DFT results

According to PBEsol, Mn2FeAl3 (space group P4/mmm) has a density of states N(E) averaged over approximately EF ± 0.2 eV of 0.719 states/eV per atom, an electron spin polarization in an energy window around EF of -46.07 % and a maximum spin magnetic moment on a single atom of 2.028 μB.